| Formula | Symmetry | System | Theory | Remark | Result |
|---|---|---|---|---|---|
| layered hexagonal GaN co-doped with 16.7 cat% Mg and 16.7 cat% Hf, held flat | - | zero external stress, random alloy modelled by one Ga<sub>32</sub>Mg<sub>8</sub>Hf<sub>8</sub>N<sub>48</sub> SQS | DFT (PBEsol) | not checked against measurements | a lattice parameter 3.434 Å; unit-cell edge c 4.575 Å |
| Hf1 O4 Zr1 | No. 7 | hydrogen at an interstitial site (H<sub>i</sub>), overall spin moment 0 μB when the defect charge is +1, 1 μB when it is 0 | DFT (r2SCAN) | one charge is never the lowest (negative U); from an extrapolated curve; such barriers missed their lab check, and real ones can be far lower | classical electron capture barrier at charge +1 from the configuration coordinate diagram 0.22 eV; ΔE<sub>b</sub> for e⁻ capture (Marcus), initial charge state +1 0.24 eV |
| Cp adsorbed on Si-terminated CoSi2(111) | - | - | rev-vdW-DF2 | - | q<sub>ads</sub> (Bader) -0.66 e; adsorbate-induced work function change, one adsorbate per 1.12 nm² -0.68 eV; maximum harmonic vibrational wavenumber of the adsorbate 3127 1/cm |
| amorphous In-Ga-Zn oxide (In:Ga:Zn = 3:1:1) | - | O atom (bonded to 3 In and 1 Zn; 3.44 Å from the defect) at interstitial H (charge -1; as H on metal; nearest metals In at 1.7 Å, In at 2.1 Å, In at 3.1 Å, In at 3.5 Å and Ga at 4.0 Å) | LAK on r²SCAN geometries | such values missed their lab check; a learned potential made the glass; usually not the lowest form at this charge; includes a lasting rearrangement of the glass | ¹⁷O quadrupolar coupling constant C_Q 1.77 MHz |